With r2SCAN, we obtain for Y3Ru2In [P4/mmm] (-1% biaxial strain in the (110) plane) a lowest zone-centre optic mode frequency (negative when imaginary) of 64.45 cm⁻¹. Calculations on Na2SeI4 [I4/mmm] with AK13 (remark: doubtful) yield an electron band mass of 0.69 mₑ.